First-principles data

Hf3 Mo1 N2 (No. 9)
functional: LDA
remark: doubtful: it includes the strain energy of another functional's geometry
E_form: -1.29 eV per atom

ordered W₀.₂₅Mo₀.₇₅Se₀.₂₅Te₁.₇₅ (No. 6)
functional: PET-MAD-S 1.6 (machine-learned potential)
remark: doubtful: it includes the strain energy of another functional's geometry
E_form: -0.28 eV per atom

As2 Ge2 S1 Te4 (No. 8)
functional: PW91
remark: doubtful: it includes the strain energy of another functional's geometry
E_form: -0.02 eV per atom

Dy1 Ge1 Ni1 (No. 62)
functional: PBE
E_form: -0.80 eV per atom

MgPbO2 (P4mm)
functional: LDA
remark: doubtful: it includes the strain energy of another functional's geometry
E_form: -1.77 eV per atom

Co1 Nb2 O7 Rb1 (No. 13)
functional: PBE+U
E_form: -2.50 eV per atom

As3GaN4 (P3m1)
functional: SevenNet-l3i5 (machine-learned potential)
E_form: 0.32 eV per atom

Ba4 Hf1 O12 Pb2 Sn1 (No. 123)
functional: PBEsol
E_form: -2.34 eV per atom